First-principles data

We ran HSE06 hybrid DFT on ordered Rb1.75Li0.25O (space group No. 215) (remark: doubtful: the cell and its end members may not have kept one structure) and found that its energy of mixing from Li2O and Rb2O in the Fm-3m structure is 159.7 meV/atom.